{"formula": "GaSi3C3N", "sg": "Pm", "xc": "DFT (r2SCAN)", "elastic constant (C11) [GPa]": 539, "elastic constant (C12) [GPa]": 60.6, "elastic constant (C13) [GPa]": 66.0, "elastic constant (C22) [GPa]": 490, "elastic constant (C23) [GPa]": 113, "elastic constant (C33) [GPa]": 483}
{"formula": "Mg2CdTe3", "sg": "Cc", "xc": "r2SCAN+rVV10 and r2SCAN", "elastic constant (C11) [GPa]": 61.0, "elastic constant (C12) [GPa]": 30.9, "elastic constant (C13) [GPa]": 27.4, "elastic constant (C22) [GPa]": 61.1, "elastic constant (C23) [GPa]": 27.4, "elastic constant (C33) [GPa]": 65.0}
{"formula": "GaAgGeSe4", "sg": "I-4, no. 82", "xc": "r2SCAN+rVV10 and r2SCAN", "elastic constant (C11) [GPa]": 55.0, "elastic constant (C12) [GPa]": 20.1, "elastic constant (C13) [GPa]": 34.5, "elastic constant (C33) [GPa]": 51.3, "elastic constant (C44) [GPa]": 25.7, "elastic constant (C66) [GPa]": 19.3}
{"formula": "Sr2GeSe4", "sg": "P21, no. 4", "xc": "r2SCAN+rVV10 and r2SCAN", "elastic constant (C11) [GPa]": 62.8, "elastic constant (C12) [GPa]": 20.1, "elastic constant (C13) [GPa]": 23.7, "elastic constant (C22) [GPa]": 51.6, "elastic constant (C23) [GPa]": 18.3, "elastic constant (C33) [GPa]": 64.3}